According to r²SCAN+SOC, Ti replacing Si (10-fold site) in Nb5Si3 (space group Fmmm) (substituted fraction x = 1/12) has a DOS near E_F (about ±0.4 eV) of 0.425 states/eV per atom. At the r²SCAN+SOC level, N replacing C (site 7 of 8) in W2MoSi5C8 (space group R3m) (3.12% N substitution) shows a DOS near E_F (about ±0.4 eV) of 0.322 states/eV per atom. At the r2SCAN meta-GGA level, Cd replacing In in Sc3In2Al (space group P4/mmm) (substituted fraction x = 1/8) shows a DOS near E_F (about ±0.4 eV) of 0.747 states/eV per atom. According to DFT (PBEsol), Ca replacing Y (5-fold site) in Y5Ir3 (space group Cc) (substituted fraction x = 1/20) has a DOS near E_F (about ±0.4 eV) of 0.695 states/eV per atom.